Within PET-OMat-S (machine-learned potential), Mg2Cd2HgTe5 (space group R3m) (-1.2% biaxial strain in the (0001) plane) is found to have a volume of 35.2 Å³/atom.
Ti3Nb2AlRu6 (space group C2/m) was studied in r2SCAN, where its volume equals 14.7 Å³/atom.
lithium scandium carbide (LiScC) (space group F$\bar{4}$3m) (under uniaxial strain of +2% in the [111] direction, other dimensions fixed) was studied in SCAN, where its computed band gap equals 1.20 eV.
intermetallic Zr$_{2}$CrMnFe$_{2}$ (space group C2/m) was studied in r2SCAN+rVV10 (remark: doubtful), where its formation energy equals -0.09 eV/atom.
intermetallic Sc$_{2}$MnIr$_{2}$Sn (space group P$\bar{3}$m1) was studied in r2SCAN, where its formation energy equals -0.72 eV/atom.
Mn4HgSeTe4 (space group I-4) (on the lattice of Cd4HgSeTe4) was studied in MS0, where its net magnetic moment equals 2.00 μB/atom.
intermetallic WAl (space group Fd$\bar{3}$m) was studied in MS1, where its formation energy equals -0.05 eV/atom.
Within LDA, Li2TiN2 (space group P-3m1) is found to have a volume of 8.5 Å³/atom.